Compound & Case & Method & Remark & ¹⁷O NMR quadrupolar coupling parameter C_Q [MHz] \\
\hline
amorphous InGaZnO4 (cooled at 270 K/ps) & O atom (bonded to 2 In and 1 Zn at 1.92 to 2.14 Å), defect-free, quenched sample 1 & LAK on r2SCAN geometries & such values missed their lab check; a learned potential made the glass & 4.78 \\